Computed values

[HSE06] K₂CoF₂Br₂ [C2/m, #12]: shortest distance from F to its first shell of neighbours = 1.923 Å, longest distance from F to its first shell of neighbours = 1.923 Å
[r2SCAN] PdPtF₆ [R3̄, #148], -1% [0001] uniaxial strain (remark: doubtful): shortest distance from F to its first shell of neighbours = 1.970 Å